DFT results

HSE06 predicts that monoclinic Ba2Cu2O3 in No. 12 has a calculated band gap of 3.5 eV.